Calculated properties

Nb4Mn4Ni4Al3Ga (space group P-43m) / MACE-MPA-0 (machine-learned potential) / volume: 13.6 Å³/atom
Al6Se5S (space group P3m1), +3% biaxial strain in the (0001) plane, other dimensions held / EV93 / electron effective mass: 0.57 m_e